DFT results

| Compound | Symmetry | System | Theory | Remark | Result |
|---|---|---|---|---|---|
| a-GaZnO (Ga:Zn = 1:2) | - | O atom (bonded to 1 Ga and 2 Zn; to 2 Ga and 2 Zn without the defect; 3.68 Å from the defect) at an O vacancy (charge +2; the missing O was bonded to 1 Ga and 2 Zn; nearest metals Zn at 1.8 Å, Ga at 1.9 Å, Zn at 2.2 Å, Ga at 3.1 Å and Zn at 3.4 Å) | HSE06 on r2SCAN geometries | such values missed their lab check; a learned potential made the glass; includes a lasting rearrangement of the glass | nuclear quadrupole coupling constant C_Q of ¹⁷O -5.02 MHz |
| W | Pm-3n, No. 223 | Cr dissolved | optB86b-vdW on r2SCAN geometries | the same calculation in r2SCAN missed its lab check | equilibrium activation energy for diffusion by the interstitial mechanism, relative to its most stable site 5.93 eV |
| amorphous In-Ga-Zn oxide (In:Ga:Zn = 1:4:1) | - | O atom (bonded to 1 In and 3 Zn; 3.38 Å from the defect) at interstitial H (charge -1; as a hydroxyl; nearest metals Ga at 2.5 Å, Zn at 2.5 Å, Ga at 2.5 Å, Ga at 2.5 Å and Ga at 2.7 Å) | LAK on r2SCAN geometries | such values missed their lab check; a learned potential made the glass; metals trap two of the electrons, and in HSE06 such forms are almost never as stable as charge +1; includes a lasting rearrangement of the glass | nuclear quadrupole coupling constant C_Q of ¹⁷O 1.92 MHz |
| a-InGaO (In:Ga = 2:1) | - | In atom (bonded to 6 O; 3.15 Å from the defect) at interstitial H (charge +1; as a hydroxyl; nearest metals Ga at 2.6 Å, In at 2.7 Å, In at 2.8 Å, In at 2.8 Å and Ga at 3.1 Å) | LAK on r2SCAN geometries | such values missed their lab check, which had only other elements; a learned potential made the glass | ¹¹⁵In nuclear quadrupole coupling constant (C_Q) 213 MHz |